First-principles data

compound & case & functional & remark & net Ru loading per cycle at T = 300 °C [atoms/nm²] & net Ru loading per cycle at T = 400 °C [atoms/nm²] \\
\hline
thermal atomic layer deposition of Ru on Ru(0001) using Ru$_3$(CO)$_{12}$, O$_2$ and H$_2$, pulsed in that order & doses: 10 Pa for 2 s then 100 Pa for 10 s then 100 Pa for 10 s, with 5 s purges & a mean-field microkinetic model on rev-vdW-DF2 (worse than guessing on published processes) & this model missed its lab check; the model has no sink for the precursor's carbon, so any that stays limits growth; unlimited, CVD-like growth from an endless supply of gas, with solid C favoured & 160000 & 140000 \\